Within ωB97M-V//r2SCAN+rVV10, the reaction SiMe3(NMe2) → SiMe3* + NMe2* (dissociative adsorption) on bare GaN(10-10) (0.99 nm² cell) (remark: not checked against measurements) is found to have a binding energy before reaction (negative if bound) of -1.85 eV and a ΔE$_{rxn}$ from the separated reactants to the product of -2.40 eV. The etch step (*Si)2(*SiH)SiH + HCl(g) → (*Si)(*SiH)SiHCl + *SiH (HCl breaking the Si-Si back bond; doped with As; As in place of a subsurface Si, two bonds from the site) on Si(100)-(2×1), with one H on each dimer atom (1.18 nm² cell) was studied in rev-vdW-DF2//r2SCAN+rVV10 (remark: not checked against measurements; a state is metallic, and so sensitive to the k-mesh), where its binding energy of the reactant to the surface (negative if bound) equals -0.18 eV and its product energy relative to the separated reactants at the best site found equals -0.16 eV. The reaction O-InMe2* + H2O → O-InMe(OH)* + CH4 (co-reactant's ligand exchange; following O-H* + InMe3 → O-InMe2* + CH4; the grafted In is bonded to one O and one OH of the surface) on SiO$_{2}$(101) surface (α-cristobalite) bearing 4.9 OH/nm² as single silanols (1.63 nm² cell) was studied in HSE06-D3(BJ)//r2SCAN+rVV10 (remark: not checked against measurements), where its binding energy before reaction (negative if bound) equals -0.78 eV, its reaction energy from separated reactants to separated products equals -0.87 eV, its reaction energy from separated reactants to adsorbed products, before desorption equals -1.07 eV and its desorption energy of the gaseous product equals 0.19 eV. Within ωB97M-V//r2SCAN+rVV10, the ligand transfer F* + AlCl(CH3)2 → CH3* + AlFCl(CH3), which hands CH3 to a top Hf atom (originally bonded to 5 F and 3 O; already with 1 CH3 in place of as many F) on fluorinated ($\bar{1}$11) surface of monoclinic HfO$_{2}$ with 18.3 F atoms per nm² (1.31 nm² cell) (remark: not checked against measurements; the starting surface has a lower form; the surface is metastable, as it has a lower form) is found to have an initial-state adsorption energy E$_{ads}$ (negative values indicate binding) of -1.54 eV and a net reaction energy including product desorption, relative to the separated reactants, for the lowest-energy surface form found of 0.82 eV. The etch step *Ga + *OH + HBr(g) → *Ga-Br + H2O(g) (HBr turning OH into H2O, with its Br going to Ga) on amorphous InGaZnO$_{4}$ surface bearing 6.9 OH per square nanometre (1.16 nm² cell) was studied in rev-vdW-DF2//r2SCAN+rVV10 (remark: not checked against measurements; one patch of a glass that a learned potential made; the surface is metastable, as it has a lower form), where its initial-state adsorption energy E$_{ads}$ (negative values indicate binding) equals -0.42 eV, its reaction energy from the separated reactants to the separated products equals -0.90 eV, its reaction energy from the separated reactants to the adsorbed products, before desorption equals -1.54 eV and its product desorption energy equals 0.64 eV. The etch step (*Ge)(*GeH)GeF2 + HF(g) → (*Ge)GeF3 + *GeH2 (HF breaking the Ge-Ge chain bond; once the site has reacted with 1 HF) on (110)-oriented germanium in which every top surface atom carries one H atom (1.36 nm² cell) was studied in RPBE//r2SCAN+rVV10 (remark: not checked against measurements), where its binding energy of the reactant to the surface (negative if bound) equals -0.16 eV and its reaction energy ΔE$_{r}$ (product relative to isolated reactants) equals 0.61 eV. Within RPBE//r2SCAN+rVV10, the reaction O-ZnEt* + O3 → O-Zn(CH2CH2-OOOH)* (oxidant's insertion; following O-H* + ZnEt2 → O-ZnEt* + C2H6; the grafted Zn is bonded to one O and one OH of the surface) on hydroxylated wurtzite ZnO(0001) surface with a bridging OH density of 5.6 nm⁻² (1.08 nm² cell) (remark: not checked against measurements; an electron probably moves on adsorption; its electronic state is in doubt; the polar slab has an unscreened field; the surface has already gained unpaired spins) is found to have a binding energy before reaction (negative if bound) of -0.54 eV. The reaction SiMe3(NMe2) → SiMe3* + NMe2* (dissociative adsorption) on bare Mo(110) (1.12 nm² cell) was studied in r2SCAN+rVV10 (remark: not checked against measurements), where its binding energy before reaction (negative if bound) equals -1.33 eV and its ΔE$_{rxn}$ from the separated reactants to the product equals -2.42 eV.